| crystal | space group | method | remark | result |
|---|---|---|---|---|
| LiScNiSi | F-43m, #216 | WC | - | hole mass (harmonic mean over directions) 0.427 m_e |
| Tl2GeCl5Br | I4mm, #107 | r2SCAN | - | hole mass (harmonic mean over directions) 1.208 m_e; highest zone-centre vibration of the computed cell 304.0 cm⁻¹ |
| vacancy-ordered double perovskite Cs2ZrBr6 | - | r²SCAN+D3(BJ) | doubtful | hole mass (harmonic mean over directions) 1.279 m_e |
| Sc2PbSnO6 | R-3, #148 | TM | - | hole mass (harmonic mean over directions) 5.870 m_e |